Task: estimate the rev-vdW-DF2 result for CH3C(CH)O adsorbed on Al/Cu-terminated η2-CuAl(001) (axes b < c < a).
Answer: d(C_ads–Al_surf), shortest 2.08 Å, d(O_ads–Al_surf), shortest 1.82 Å, longest C-H bond length in the adsorbate 1.10 Å, longest C-C bond length in the adsorbate 1.50 Å and C-O bond length of the adsorbed species 1.30 Å

Task: estimate the r2SCAN+rVV10 result for GaEt3 adsorbed on bare AlN(10-10) (1.08 intact molecules per nm²) (remark: at best metastable, as a reacted form is lower in r2SCAN+rVV10).
Answer: length of the shortest adsorbate-to-surface C-Al bond 2.14 Å, length of the shortest adsorbate-to-surface Ga-N bond 1.97 Å, largest Ga-C bond length change upon adsorption 0.340 Å, largest C-H bond length change upon adsorption 0.026 Å and largest C-C bond length change upon adsorption 0.016 Å

Q: What does rev-vdW-DF2 give for CF2CCHCCF adsorbed on Al/Cu-terminated θ-CuAl2(101)?
A: The d(C_ads–Al_surf), shortest is 1.97 Å, the d(C_ads–Cu_surf), shortest is 2.12 Å, the longest F-C bond length in the adsorbate is 1.41 Å, the longest C-C bond length in the adsorbate is 1.48 Å and the C-H bond length of the adsorbed species is 1.10 Å.

Q: What does rev-vdW-DF2 give for CH3CHCH2 adsorbed on the ZrAl3(110) surface, D0₂₃ structure, Al-terminated?
A: The d(C_ads–Al_surf), shortest is 2.00 Å, the longest C-H bond length in the adsorbate is 1.11 Å and the internal C-C bond length of the adsorbate is 1.53 Å.

Q: What does r2SCAN+rVV10 give for CO adsorbed on hydroxylated α-Al2O3(1-102), with 4.1 terminal OH and 4.1 bridging OH per nm² (0.82 intact molecules per nm²)?
A: The length of the shortest adsorbate-to-surface C-Al bond is 2.18 Å and the largest C-O bond length change upon adsorption is -0.003 Å.

Q: What does rev-vdW-DF2 give for C2H4 surface species on a Ni2Al3(10-11) slab with aluminum termination?
A: The d(C_ads–Al_surf), shortest is 2.03 Å, the longest C-H bond length in the adsorbate is 1.11 Å and the internal C-C bond length of the adsorbate is 1.54 Å.